Simulation summary

Mg2Ni3Sn [P63/mmc]
functional: r2SCAN meta-GGA
density of states at the Fermi energy including spin-orbit interaction: 0.44 per eV per atom

intermetallic Nb<sub>6</sub>W<sub>5</sub>Fe [Immm, no. 71]
functional: r2SCAN meta-GGA
density of states at the Fermi energy including spin-orbit interaction: 0.53 per eV per atom
cohesion energy calculated with SO coupling: 6.71 eV per atom